First-principles data

Crystal; Symmetry; Case; Functional; Remark; Result
ordered Hf0.5Ti0.5VSi2; #6; -; PBE; -; N(E) within ~0.2 eV of E_F 0.632 states/eV per atom
HfNiSi2; Pmn21; +2.25% biaxial strain in the (001) plane; LDA; -; N(E) within ~0.2 eV of E_F 0.299 states/eV per atom
Cu3Ni3Sn2; #6; +3% shear strain between [010] and [001]; PBE; -; N(E) within ~0.2 eV of E_F 0.489 states/eV per atom
B4Co2FePt; #6; -; r2SCAN; doubtful; N(E) within ~0.2 eV of E_F 0.215 states/eV per atom
CNa4SSr; #187; -; PBEsol+SOC; doubtful; N(E) within ~0.2 eV of E_F 0.189 states/eV per atom
Al2CoRu; #123; at 3 GPa; PBEsol; -; "N(E) within ~0.2 eV of E_F 0.538 states/eV per atom; mean Fermi speed 4.043 10⁵ m/s"
W4Cr; R-3m; -1% biaxial strain in the (11-20) plane; r2SCAN; -; "N(E) within ~0.2 eV of E_F 0.469 states/eV per atom; strain energy per atom 5.352 meV/atom; average in-plane stress (tensile positive) -5.702 GPa"
Ba2O6PbSn; #123; -; PBEsol; doubtful; N(E) within ~0.2 eV of E_F 0.229 states/eV per atom
AgHf2; #139; +3% biaxial strain in the (001) plane; LDA; -; "N(E) within ~0.2 eV of E_F 0.426 states/eV per atom; mean Fermi speed 4.500 10⁵ m/s; strain energy per atom 12.98 meV/atom; average in-plane stress (tensile positive) 3.531 GPa"
EuGe2Pd2; #129; -0.75% biaxial strain in the (110) plane; PBE; doubtful; "N(E) within ~0.2 eV of E_F 1.068 states/eV per atom; spin polarization near the Fermi level 54.95 %"
Ag; #229; -; r2SCAN; doubtful; N(E) within ~0.2 eV of E_F 0.273 states/eV per atom
Cu4LuPt; #216; -; PBEsol; -; N(E) within ~0.2 eV of E_F 0.613 states/eV per atom
AgAl6CoCu2; #156; +6.75% shear strain between [1-100] and [11-20]; PBEsol; -; "N(E) within ~0.2 eV of E_F 0.217 states/eV per atom; strain energy per atom 12.47 meV/atom; shear component of the stress tensor 4.014 GPa"
GePt4V; #187; -; LAK; doubtful: the average over energy may be far from the value at the Fermi level itself, and can even change the other way; N(E) within ~0.2 eV of E_F 0.777 states/eV per atom
CaNb2O6Ta; #38; -4.5% biaxial strain in the (100) plane, other dimensions held; PBE; -; N(E) within ~0.2 eV of E_F 0.414 states/eV per atom
CuNi2Sn; #38; at 4.5 GPa; PBE; -; N(E) within ~0.2 eV of E_F 0.609 states/eV per atom
Cd2LiGe; F-43m; on the lattice of Mg2LiGe; MS2; -; "N(E) within ~0.2 eV of E_F 0.397 states/eV per atom; mean Fermi speed 9.314 10⁵ m/s"
MgO3Ta; #221; -; PBEsol; -; N(E) within ~0.2 eV of E_F 0.295 states/eV per atom
B2 AuZn; #221; -; PBE; -; "N(E) within ~0.2 eV of E_F 0.239 states/eV per atom; mean Fermi speed 14.82 10⁵ m/s"
Ga2IrMn; #123; +0.5% uniaxial strain along [100]; PBEsol; -; "N(E) within ~0.2 eV of E_F 0.390 states/eV per atom; mean Fermi speed 5.570 10⁵ m/s; spin polarization near the Fermi level -12.29 %; maximum local spin moment 2.396 μ_B; strain energy per atom 0.217 meV/atom; uniaxial stress (tension positive) 0.983 GPa"
CeRu2Si2; #139; -1.5% biaxial strain in the (001) plane; r2SCAN; -; "N(E) within ~0.2 eV of E_F 1.077 states/eV per atom; strain energy per atom 8.900 meV/atom; average in-plane stress (tensile positive) -5.402 GPa"
FePtPdNi; Pmmm; at 16 GPa; PBE; -; "N(E) within ~0.2 eV of E_F 0.858 states/eV per atom; mean Fermi speed 3.063 10⁵ m/s; spin polarization near the Fermi level -58.23 %; maximum local spin moment 3.084 μ_B"
Mo6W; #69; +2.25% biaxial strain in the (001) plane; PBE; -; N(E) within ~0.2 eV of E_F 0.567 states/eV per atom
HfMoN2; #164; +2% biaxial strain in the (11-20) plane; PBE; -; "N(E) within ~0.2 eV of E_F 0.280 states/eV per atom; strain energy per atom 16.80 meV/atom; average in-plane stress (tensile positive) 12.07 GPa"